First-principles data

Crystal	System	Theory	Remark	Result
zinc-blende BN	complex of silicon substituting for boron and silicon substituting for boron, charge state +1, total spin 1/2, approximate point group C2v	r2SCAN on HSE06 geometries	-	net spin magnetization summed over all B sites 0.24 electrons; net spin magnetization summed over all N sites 0.33 electrons; net spin magnetization summed over all Si sites 0.42 electrons
zinc-blende Si₀.₅Ge₀.₅	complex of boron substituting for germanium and fluorine in an interstitial position, ordered alloy phase, net charge -1, electron spin 1/2, defect symmetry ≈ Cs	r2SCAN on HSE06 geometries	this charge is never the stable one; probably depends on the cell's size	net spin magnetization summed over all B sites 0.00 electrons; net spin magnetization summed over all F sites 0.04 electrons; net spin magnetization summed over all Ge sites 0.56 electrons; net spin magnetization summed over all Si sites 0.41 electrons
diamond (C)	complex of a substitutional boron atom and a substitutional beryllium atom, 0 charge state, S = 1/2, symmetry close to Cs	DD-PBE0 on HSE06 geometries	probably depends on the cell's size	net spin magnetization summed over all B sites 0.00 electrons; net spin magnetization summed over all Be sites 0.08 electrons; net spin magnetization summed over all C sites 0.92 electrons